Computed values

crystal  symmetry  system  functional  remark  result
amorphous Ga-Zn-O with Ga:Zn = 5:1  -  O atom (bonded to 3 Ga; 2.81 Å from the defect) at an O vacancy (charge 0; the missing O was bonded to 3 Ga; nearest metals Ga at 1.4 Å, Ga at 1.6 Å, Ga at 2.6 Å, Ga at 3.3 Å and Ga at 3.3 Å)  LAK on r2SCAN geometries  such values missed their lab check; a learned potential made the glass; includes a lasting rearrangement of the glass  quadrupole coupling C_Q of ¹⁷O 5.57 MHz
gaseous Cu(nacnac)(C2H4)  -  name: (N,N'-dimethyl-2,4-pentanediiminato)(ethylene)copper  B2GP-PLYP-D3(BJ)//ωB97X-D3(BJ)  not checked against measurements; spin-contaminated  vertical ionization energy 6.78 eV; adiabatic ionization energy 6.68 eV
reaction Ir(cod)(Cp)* + O* → Ir(cyclo[CCHCHCHCH])(cod)* + OH* on Ir(111) precovered with 7.4 O per nm²  -  1.61 nm² cell, cod: 1,5-cyclooctadiene  harmonic transition-state theory on r2SCAN+rVV10//rev-vdW-DF2  the same calculation in rev-vdW-DF2 missed its lab check on clean surfaces' barriers; a lower path, on which other bonds change too, may exist; may be too fast, as any rise to the separated fragments isn't counted  log10 of the forward rate constant in s⁻¹ (200 °C, per site at unit coverages) 5.6; log10 of the forward rate constant in s⁻¹ (300 °C, per site at unit coverages) 6.9; log10 of the forward rate constant in s⁻¹ (400 °C, per site at unit coverages) 7.9
amorphous In-Zn oxide (In:Zn = 1:3)  -  O atom (bonded to 1 In and 3 Zn at 1.97 to 2.24 Å), defect-free, quenched sample 6  HSE06 on r2SCAN geometries  such values missed their lab check; a learned potential made the glass  quadrupole coupling C_Q of ¹⁷O -2.37 MHz
HfZrO4  Pc  Si on Hf's site next to interstitial O, polar orthorhombic phase, Hf and Zr in alternate (001) planes, charge -1, spin 1/2, about C1 symmetry, nucleus: Si with 6 O at 1.74 to 2.01 Å, part of the defect, 1.75 Å from the atom with the most spin  HSE06  this charge is never the stable one; the isotropic part lacks core polarization  isotropic ²⁹Si hyperfine coupling a 18.9 MHz; axial ²⁹Si hyperfine coupling b (A∥ = a + 2b) -0.96 MHz
gaseous CrO2(OEt)2⁺  -  doublet, cation of: diethoxodioxochromium  ωB97X-D3(BJ)  the ion is at best metastable  zero-point energy 3.968 eV
O₂* → 2 O* on PF₃-precovered Ru(0001) (2.9 PF₃/nm²)  -  cell cross-section 1.02 nm^2  RPBE//rev-vdW-DF2  the saddle is mainly another motion than the bond's breaking  reverse activation barrier from the separately adsorbed products 3.64 eV
zinc-blende BN  -  B-site Cr, total spin moment of 3 μB in the 0 charge state and 4 μB in the -1 charge state  HISS  this method missed its lab check  transition level above valence band (0/-1) 4.64 eV; transition level below conduction band (0/-1) 2.01 eV
otherwise bare InN(101̄0)  -  reaction GaCl2* → GaCl* + Cl* (decomposition of an adsorbed fragment; the group's Cl moves to a surface In atom that is three or more bonds from its site, and its Ga atom bonds to a surface N atom that is two bonds from its site) at two bonded surface atoms (In-H and N-GaCl2), periodic surface cell, 1.61 nm²  r2SCAN+rVV10  the surface rearranged as it relaxed  Bader charge of the reacting In atom at the transition state 1.45 e; Bader charge of the reacting N atom at the transition state -1.47 e; Bader charge of the reacting Ga atom at the transition state 1.40 e; Bader charge of the reacting Cl atom at the transition state -0.65 e
gaseous AsO(OH)  -  name: hydroxooxoarsenic  G0W0@ωB97X-D3(BJ)//ωB97X-D3(BJ)  -  binding energy of occupied level 1 (counted from the highest, with levels of like energy grouped) 10.9 eV; binding energy of occupied level 2 (counted from the highest, with levels of like energy grouped) 11.8 eV; binding energy of occupied level 3 (counted from the highest, with levels of like energy grouped) 12.4 eV; binding energy of occupied level 4 (counted from the highest, with levels of like energy grouped) 13.8 eV; binding energy of occupied level 5 (counted from the highest, with levels of like energy grouped) 14.3 eV; binding energy of occupied level 6 (counted from the highest, with levels of like energy grouped) 16.4 eV
Al(CH₃)₂Cl·CH₃C(O)OH adduct preceding gas-phase protolysis to Al(CH₃C(O)O)(CH₃)Cl and CH₄  -  multiplicity: singlet  ωB97X-D3(BJ)  -  Al-C distance (bond that the reaction breaks) 1.95 Å; Al-C Mayer bond order (bond that the reaction breaks) 1.08; H-O distance (bond that the reaction breaks) 1.01 Å; H-O Mayer bond order (bond that the reaction breaks) 0.84; Al-O distance (bond that the reaction forms) 1.92 Å; Al-O Mayer bond order (bond that the reaction forms) 0.53
WBr₅ + (CH₃)₃CNH₂ → W((CH₃)₃CNH)Br₄ + HBr (protonolysis, gas phase)  -  -  transition-state theory with Eckart tunneling on ωB97M-V//ωB97X-D3(BJ)  this method missed its lab check on rates; strong spin-orbit coupling is left out  log10 of the rate constant in cm³ molecule⁻¹ s⁻¹ (100 °C, high-pressure limit) -19.1; log10 of the rate constant in cm³ molecule⁻¹ s⁻¹ (200 °C, high-pressure limit) -18.4; log10 of the rate constant in cm³ molecule⁻¹ s⁻¹ (300 °C, high-pressure limit) -18.0; log10 of the rate constant in cm³ molecule⁻¹ s⁻¹ (400 °C, high-pressure limit) -17.6
Be_Ru in a-Ru₅₀Ti₅₀  -  site-averaged  PBEsol on r2SCAN geometries  not checked against measurements; a learned potential made the glass; sites were chosen for an easy hop of the host's atom  binding energy to a neighbouring Ru vacancy (positive if they attract) -0.37 eV; barrier to hop into a neighbouring Ru vacancy 0.50 eV
monoclinic Ga₂O₃  -  Ga-site Be, tetrahedral Ga position, defect charge +1, defect conc. 1E20/cm³, carrier–phonon scattering omitted  r2SCAN + T-matrix and Boltzmann transport  this method missed its lab check on dopants that give free carriers; the longest shear waves are probably too slow  mean phonon-defect scattering rate from the mass change alone (1 THz) 0.057 ns⁻¹
gas-phase dissociation CoH(iPr-amd) → Co(iPr-amd) + H  -  iPr-amd: N,N'-diisopropylacetamidinato  PBE0-D3(BJ)//ωB97X-D3(BJ)  not checked against measurements  bond dissociation energy at 0 K 3.07 eV
SiH₂I adsorbate on the Si-terminated (011) surface of IrSi (axis setting b < a < c) precovered with 8.9 Cl atoms per nm²  -  cell cross-section 1.57 nm^2  optB88-vdW//rev-vdW-DF2  the same calculation in rev-vdW-DF2 missed its lab check on clean surfaces  formation energy (against SiH4(g), HI(g) and H2(g)) -2.01 eV
Al₃Sc  #221  vacancy-mediated migration of Y, begun from Y on an Al site and an Al vacancy, lowest pair configuration with Y relocated to an Sc site  PBEsol on r2SCAN geometries  the same calculation in r2SCAN missed its lab check  activation energy of diffusion at a fixed vacancy concentration 0.87 eV
amorphous In-Zn oxide (In:Zn = 1:2)  -  Zn atom (neighbours O at 1.95, 1.98 and 2.04 Å; H at 1.67 Å; nearest metal Zn at 2.71 Å; 1.67 Å from the defect) at an O vacancy holding one H (charge -1; as H on metal; the missing O was bonded to 4 Zn; nearest metals Zn at 1.6 Å, Zn at 1.6 Å, Zn at 1.8 Å, Zn at 2.1 Å and Zn at 3.3 Å)  LAK on r2SCAN geometries  such values missed their lab check; a learned potential made the glass; it may ionize in a larger cell; metals trap two of the electrons, and in HSE06 such forms are almost never as stable as charge +1  quadrupole coupling C_Q of ⁶⁷Zn 22.1 MHz; field-gradient asymmetry η 0.71
SiH2CH3 adsorbed on Si-terminated tetragonal WSi2(112) precovered with 8.0 Cl per nm²  -  1.24 nm² cell  r2SCAN+rVV10//rev-vdW-DF2  the same calculation in rev-vdW-DF2 missed its lab check on clean surfaces; the surface itself rearranges; the layer rearranges into a higher form than its reference, and a lower one may exist; an adsorbed state may be short-lived; the layer has a lower arrangement that the search missed; may include a further rebuilding of the surface  change in adsorption energy from the clean surface (positive if weaker) 0.75 eV
amorphous HfO₂ on an amorphous SiO₂ substrate  -  O atom (bonded to 1 O at 1.45 Å, 1 Si at 1.75 Å and 1 Hf at 2.33 Å; bonded to the added O; 1.7 Å into the amorphous SiO2 from the interface) at interstitial O (charge 0; 2.2 Å into the amorphous SiO2 from the interface) in a stack  HSE06 ΔSCF  atoms' shifts narrowly missed their lab check; one small model of the interface; includes this model's interface dipole  core-level O 1s binding-energy shift (relative to the mean line inside the amorphous HfO2 without the defect) 3.74 eV
ZnEt2 adsorbed on bare rutile GeO2(110)  -  coverage 0.93 per nm², reacted: split into ZnC2H5 (on O) and C2H5 (on Ge), 1 Zn-C bond opened  HSE06-D3//r2SCAN+rVV10  not checked against measurements; depends on the slab's thickness; other products may be lower  reactive adsorption energy from the gas (negative if exothermic) -2.86 eV
monoclinic HfO₂  -  defect pair of Hf-site Al and Hf-site In, charge -1, spin 1/2, about C1 symmetry, nucleus: Hf with 7 O at 2.04 to 2.25 Å, 6.69 Å from the atom with the most spin  DD-PBE0 on HSE06 geometries  this charge is never the stable one; the isotropic part lacks core polarization  isotropic ¹⁷⁷Hf hyperfine coupling a 1.39 MHz; axial ¹⁷⁷Hf hyperfine coupling b (A∥ = a + 2b) 0.20 MHz
the reaction acac* + HCOOH* → Hacac* + HCOO* on Rh(100)  -  Hacac: acetylacetone (enol), acac: acetylacetonate  optB88-vdW//rev-vdW-DF2  not checked against measurements  reaction energy (each species adsorbed separately) -0.71 eV
a bilayer of α-In2Se3-type In2S3 (fourfold side down) on α-In2Se3-type In2S3 (fourfold side up) midway between AcBbA BcCaB and AcBbA CaAbC stacking  -  under a vertical pressure of 8 GPa, sites lettered from the bottom, anions in capitals  optB86b-vdW  not checked against measurements; a layer's own planes slip at some shifts, so it may keep its form only by symmetry  energy (enthalpy) relative to AcBbA BcCaB stacking 89.53 meV per unit cell; interlayer spacing between the facing atomic planes 2.420 Å
hydroxylated α-cristobalite SiO₂(101) (single silanols, 4.9 OH/nm²)  -  reaction O-Ta(NtBu)(NEtMe)2* + H2O → O-Ta(NtBu)(NEtMe)(OH)* + HNEtMe (co-reactant's ligand exchange; following O-H* + Ta(NtBu)(NEtMe)3 → O-Ta(NtBu)(NEtMe)2* + HNEtMe; the grafted Ta is bonded to one O of the surface), slab area 1.63 nm² per cell  r2SCAN+rVV10  the reference surface relaxed to a lower form  Hirshfeld charge of the reacting N atom (at the transition state) -0.19 e; highest occupied level of the slab (after the step, with any gaseous product gone, relative to vacuum) -5.40 eV; lowest unoccupied level of the slab (after the step, with any gaseous product gone, relative to vacuum) -1.63 eV; change in the cell's outward dipole (after the step, with any gaseous product gone, from the surface before the step) -0.42 e Å
amorphous In-Ga-O with In:Ga = 3:1  -  O atom (bonded to 2 In and 1 Ga; 2.83 Å from the defect) at interstitial H (charge +1; as a hydroxyl; nearest metals In at 2.7 Å, In at 2.7 Å, In at 2.8 Å, Ga at 3.1 Å and In at 3.5 Å)  LAK on r2SCAN geometries  such values missed their lab check; a learned potential made the glass  quadrupole coupling C_Q of ¹⁷O 3.71 MHz
Al₇BN₈  #8  Li interstitial defect, ordered phase of the alloy  r2SCAN with HSE06 band edges  a lower state may be missing; the carriers may be the host's own; such peaks were too low in GaN  emission peak if radiative (hole capture at charge 0) 2.46 eV
the aqueous cleavage of the Si-O bond of SiH(GeH3)2-OH (a cluster model of SiGe) by water  -  3 further explicit waters, in pure water, associative path  ωB97M-V/SMD//B3LYP-D4  this method missed its lab check; in ωB97M-V/SMD it lies below a neighboring minimum, so is no barrier from that side  Gibbs energy of the first transition state relative to the separated reactants (Si-O forms and 2 H transfers, 25 °C) 83.4 kJ/mol; Gibbs energy of the second transition state relative to the separated reactants (Si-O breaks and 2 H transfers, 25 °C) 85.2 kJ/mol
glassy In₂O₃  -  O atom (bonded to 3 In; 3.11 Å from the defect) at an O vacancy with one H 2.8 Å away (charge -1; as H on metal; the missing O was bonded to 4 In; the metals nearest to the vacant site are In at 1.8 Å, In at 2.1 Å, In at 2.1 Å, In at 2.6 Å and In at 3.7 Å)  LAK on r2SCAN geometries  such values missed their lab check; a learned potential made the glass; it may ionize in a larger cell; metals trap two of the electrons, and in HSE06 such forms are almost never as stable as charge +1  quadrupole coupling C_Q of ¹⁷O 5.42 MHz
[Sb(C₆H₅O₇)(OH)₃]⁻(aq)  -  octahedral, singlet, ligand bound by 1 alcohol O and 2 carboxyl O, protonated at carboxyl O; ligand, in any protonation state: citrate  ωB97M-V/SMD//B3LYP-D4 with 12 explicit outer waters  -  total intrinsic atomic orbital charge on the outer waters -0.20 e
an As vacancy with added F near the interface of pseudomorphic In0.5Ga0.5As on InP(001)  -  0.8 Å into the In0.5Ga0.5As from interface 1  HISS  one site in one model; a metastable level in HSE06; its depth differs with its charge; the same calculation in HSE06 missed its lab check  transition level above valence band of In0.5Ga0.5As (+1/0) 0.05 eV
hafnium interfacial diffusion at the coincidence-lattice interface of Ru(0001) against Ti-terminated TiN(111)  -  16:13 heterointerface supercell, azimuthal angle 13.9°, misfit strain of 0.3% and 0.3% accommodated in TiN  PBEsol  the same calculation in r2SCAN missed its lab check; an idealized interface  activation energy including any defect formation (along [2-1-10]) 4.21 eV; activation energy including any defect formation (along [01-10]) 4.21 eV; activation energy in the easiest direction minus the bulk's -0.91 eV; activation energy in the easiest direction minus the bulk's, plus the segregation energy -1.20 eV